Simulation summary

Within HISS, a ZrIn2Al(100) slab (space group I4/mmm) (10.3 Å film) is found to have a work function of 4.3 eV.